Q: What does DFT (PBE) give for a neutral vacant P site (Vac(P)) (site 4 of 6) in beta-RuP₄ (30-atom host supercell) (remark: doubtful)?
A: The net spin moment of the cell is 0.098 μB and the largest spin moment on one atom is 0.020 μB.